Calculated properties

Formula; Symmetry; Case; Functional; Remark; Result
AsSb₂Se₄; R3̄m, rhombohedral; -; r2SCAN+rVV10; -; density of states within about 0.2 eV of the Fermi level 0.397 states/eV per atom
WRu3FeSi5; P4mm; -; r²SCAN; -; density of states within about 0.2 eV of the Fermi level 0.399 states/eV per atom
Ni₂PdPtMn₂; P4/mmm, tetragonal; under 4 GPa; HSE; -; "density of states within about 0.2 eV of the Fermi level 0.339 states/eV per atom; spin polarisation near the Fermi level -40.19 %; largest spin moment on one atom 4.206 μB"
In₂AgAuNi; P3m1, trigonal; uniaxially strained by -3% along [112̄0], zero transverse strain; r²SCAN; -; "density of states within about 0.2 eV of the Fermi level 0.443 states/eV per atom; energy relative to the unstrained cell 7.561 meV/atom; uniaxial stress, positive in tension -4.224 GPa"
L10 RhV; -; -; AM05; -; "density of states within about 0.2 eV of the Fermi level 1.074 states/eV per atom; mean Fermi velocity 4.449 10⁵ m/s"
Mg4Pt2Ag; R-3m; -2.4% biaxial strain in the (0001) plane, other dimensions held; HSE; -; density of states within about 0.2 eV of the Fermi level 0.278 states/eV per atom
Co₂IrW₂Si₄; P3m1, trigonal; -; GGA-PBEsol; -; "density of states within about 0.2 eV of the Fermi level 0.586 states/eV per atom; shear modulus (Hill average) 81.24 GPa; Young's modulus (Hill average) 216.6 GPa; elastic constant C11 331.1 GPa; elastic constant C12 168.7 GPa; elastic constant C13 151.7 GPa"
Zn₄Ag₅Ta; P4/mmm, tetragonal; -; DFT-LDA; -; density of states within about 0.2 eV of the Fermi level 0.384 states/eV per atom
Hf₂MgB₆; P6/mmm, hexagonal; same cell size and shape as MgNb₂B₆; HLE17; -; density of states within about 0.2 eV of the Fermi level 0.152 states/eV per atom
SbInPAs; R3m, rhombohedral; under 1 GPa; HSE; -; density of states within about 0.2 eV of the Fermi level 0.103 states/eV per atom
Au₃Sc₂Y; P4/mmm, tetragonal; -; optB88-vdW; -; density of states within about 0.2 eV of the Fermi level 0.732 states/eV per atom
CuAg; P4/mmm, tetragonal; -2% axial strain in the [100] direction; BEEF-vdW; doubtful: the k-mesh, or the interpolation on it, may be too coarse; density of states within about 0.2 eV of the Fermi level 0.297 states/eV per atom
GdScGa; I4/mmm; -; GGA-PBEsol; -; "density of states within about 0.2 eV of the Fermi level 1.004 states/eV per atom; spin polarisation near the Fermi level 18.61 %; largest spin moment on one atom 6.902 μB"
TiK₂FCl₄; P4/mmm, tetragonal; -; GGA-PBEsol; -; "density of states within about 0.2 eV of the Fermi level 0.605 states/eV per atom; spin polarisation near the Fermi level 100 %; largest spin moment on one atom 0.772 μB"
GeSe; P63/mmc; -; GGA-PBEsol; -; "density of states within about 0.2 eV of the Fermi level 0.251 states/eV per atom; mean Fermi velocity 4.991 10⁵ m/s"
ordered Mg₀.₂₅Zn₀.₇₅Co; P4/mmm, tetragonal; -; HSE; -; "density of states within about 0.2 eV of the Fermi level 0.240 states/eV per atom; spin polarisation near the Fermi level 13.37 %; largest spin moment on one atom 1.926 μB"
V₄Ti₃Nb₂; P3̄m1, trigonal; ε_biax = +2% in the (0001) plane, all other strains zero; GGA-PBEsol; -; "density of states within about 0.2 eV of the Fermi level 1.263 states/eV per atom; energy relative to the unstrained cell 11.92 meV/atom; mean in-plane stress, positive in tension 5.996 GPa"
Cr₂V₅Ti; I4/mmm, tetragonal; -; r2SCAN+rVV10; doubtful: a missing or small moment may come from starting with too little spin, or none; density of states within about 0.2 eV of the Fermi level 1.482 states/eV per atom
CoFe₂; Cmcm, orthorhombic; -; r²SCAN; -; "density of states within about 0.2 eV of the Fermi level 0.371 states/eV per atom; spin polarisation near the Fermi level -33.22 %; largest spin moment on one atom 2.877 μB; orbital moment of the most magnetic element 0.042 μB"
LuInSn2; P4/nmm; +1.5% shear strain between [110] and [001]; HSEsol; -; "density of states within about 0.2 eV of the Fermi level 0.358 states/eV per atom; energy relative to the unstrained cell 0.480 meV/atom; shear stress 0.453 GPa"
Sn₃NiBa; I4mm, tetragonal; -; GGA-PBEsol; -; density of states within about 0.2 eV of the Fermi level 0.369 states/eV per atom
Al₃Cu₃Ag; I4mm, tetragonal; -; HSE; -; density of states within about 0.2 eV of the Fermi level 0.139 states/eV per atom
In₄Ni; I4/mmm, tetragonal; -; LAK; -; density of states within about 0.2 eV of the Fermi level 0.409 states/eV per atom
monoclinic barium bismuthate; C2/m, monoclinic; -; GGA-PBEsol; -; density of states within about 0.2 eV of the Fermi level 0.061 states/eV per atom